Simulation summary

At the r2SCAN level, NbW (Cmm2, No. 35) shows a volume of 16.8 Å³ per atom.
According to PET-OMat-S+D3(BJ) (machine-learned potential), BeZnTe2 (Pmc21, No. 26) has a compression modulus of 54 GPa.
At the HSE03 level, Ti3AuZn2 (P4mm, No. 99) shows a calculated E_g of 0.00 eV.
At the PET-OMAD-S (machine-learned potential) level, PdCuGa2 (P4/mmm) shows a compression modulus of 131 GPa.
At the r2SCAN level, Ir2AgZn4 (Cmmm, No. 65) shows a ρ_calc of 11.71 g/cc, a ⟨d_NN⟩ of 2.562 angstrom, a unit-cell edge length a of 5.869 angstrom, a lattice constant b of 8.582 angstrom, a c lattice constant of 4.245 angstrom and an Ag-site bond length averaged over the 12 nearest neighbours of 2.742 angstrom.
At the OFR2 level, ordered Ta0.8Nb0.2N (P-6m2, No. 187) shows a near-Fermi-level density of states (DOS, window half-width ≈ 0.2 eV) of 0.035 states/eV per atom.
At the r2SCAN level, CdHgSe2 (Cm) shows a unit-cell edge length a of 14.45 angstrom, a lattice constant b of 4.360 angstrom, a c lattice constant of 7.532 angstrom, a ρ_calc of 6.697 g/cc, a ⟨d_NN⟩ of 2.660 angstrom and a conventional-cell β of 100.1 deg.
According to PET-MAD-S 1.6 (machine-learned potential), Ga2AsTe (R-3m, No. 166) has a formation energy per atom of -0.15 eV per atom.